Calculated properties

compound; symmetry; system; functional; remark; result
Hf3Ti2C5; Immm; neutral Hf vacancy (site 2 of 2), 30-atom cell; PBEsol; -; electronic DOS in a window of about ±0.4 eV centered on the Fermi energy 0.279 states/eV per atom
ZrTeS₄; P2/m, No. 10; sheet, 2-layer stack; HSE06+D3; -; calculated band gap Eg 1.70 eV
Ba₅Ga₅Sn; P6̄m2, No. 187; mercury substituting for gallium (3-fold site), 1/20 substitution; r²SCAN; -; energy of substitution 0.06 eV
AsSBr; P2₁/m, No. 11; sheet, 1L nanosheet; rVV10; -; cleavage energy Ecl 0.30 J/m²
H-type lanthanum pyrosilicate; P1̄, No. 2; neutral lanthanum vacancy (site 1 of 4), 44 atoms/cell; N12; -; "calculated largest energy gap near the Fermi level 3.146 eV; calculated occupied-unoccupied gap 0.000 eV"
IrRh5Pt4; P4/mmm; Au substituting for Rh (site 1 of 3), 20% Au; HSE06; -; electronic DOS in a window of about ±0.4 eV centered on the Fermi energy 0.855 states/eV per atom
Pt₄S₃Se₅; Cm, No. 8; sheet, 1L nanosheet; mTASK; doubtful; VBM depth below vacuum 5.71 eV
SrCaMnSe₃; Cmcm, No. 63; phosphorus substituting for selenium (6-fold site), 1/18 substitution; r²SCAN; not the ground state; "a 4.187 angstrom; unit-cell parameter b 13.75 angstrom; unit-cell parameter c 11.12 angstrom; average bond length at the dopant site (2 nearest neighbors) 2.379 angstrom; relative change in mean atomic volume -0.725 %"
ZrPdNiSn (110) surface; F4̄3m, No. 216; 4.5 Å thin film; PBEsol; -; electronic DOS in a window of about ±0.2 eV centered on the Fermi energy 0.867 states/eV per atom
MgLaPt; P4/nmm; (100) surface, 8.4 Å film; PBEsol; -; E_surf 0.96 J/m²
YMo₂Si₂C; P4/mmm, No. 123; neutral interstitial yttrium, 48 atoms/cell; PBEsol; -; electronic DOS in a window of about ±0.4 eV centered on the Fermi energy 0.537 states/eV per atom
Zr₆V₅BiC₂; R3m, No. 160; pair arrangement: intermediate; HSE06; doubtful: it includes the strain energy of another functional's geometry; pair interaction energy E_int (negative values indicate attraction) -0.073 eV
Sc₆N₅; C2/m, No. 12; -; r²SCAN; -; "electronic DOS in a window of about ±0.4 eV centered on the Fermi energy 0.202 states/eV per atom; VRH shear modulus G 137.0 GPa; VRH Young's modulus 325.9 GPa; isotropic Poisson ratio (VRH) 0.189; polycrystalline longitudinal sound velocity 9.354 km/s; polycrystalline transverse sound velocity 5.790 km/s"
Sr₂PtZn (100) surface; P2₁/m, No. 11; 17.3 Å thin film; HSE06; doubtful: it includes the strain energy of another functional's geometry; E_surf 0.50 J/m²
Zr₄AsSeS₄; Cm, No. 8; -; optB86b-vdW; -; electronic DOS in a window of about ±0.4 eV centered on the Fermi energy 0.435 states/eV per atom
Ba₂SbSnP; P2₁/m, No. 11; -; GW (G0W0 from r2SCAN); -; calculated band gap Eg 0.56 eV